First-principles data

Q: What does TM give for CaZnTe2 (P-31m) (remark: doubtful: the cell and its end members may not have kept one structure)?
A: The energy of mixing from CaTe and ZnTe in the P63/mmc structure is 105.9 meV/atom.

Q: What does PBEsol give for trigonal Zn₅CaTe₆ (No. 162) (remark: doubtful: the cell and its end members may not have kept one structure)?
A: The energy of mixing from CaTe and ZnTe in the P63/mmc structure is 44.78 meV/atom.